ωB97M-V//ωB97X-D3(BJ) predicts that gaseous RhOF2 (name: difluorooxorhodium) has a GS spin multiplicity of 2. ωB97M-V//ωB97X-D3(BJ) predicts that gaseous AsHEt⁺ (cation of: ethylhydridoarsenic) has a GS spin multiplicity of 1. ωB97M-V//PBE0-D3(BJ) gives gaseous Ru(C6H6)(tmm) (tmm: trimethylenemethane) a ground-state spin degeneracy, 2S+1 of 1. ωB97M-V//ωB97X-D3(BJ) gives gaseous SnCl2(NMe2)⁺ (cation of: dichloro(dimethylamido)tin) a GS spin multiplicity of 1. ωB97M-V//ωB97X-D3(BJ) predicts that gaseous PdF3 (name: palladium trifluoride) has a GS spin multiplicity of 2. ωB97M-V//PBE0-D3(BJ) gives gaseous V(NEtMe)4 a multiplicity of the most stable spin state of 2. ωB97M-V//ωB97X-D3(BJ) predicts that gaseous MoO2F has a GS spin multiplicity of 2. ωB97M-V//ωB97X-D3(BJ) predicts that gaseous MoMeCl3⁺ (cation of: trichloro(methyl)molybdenum) has a GS spin multiplicity of 2.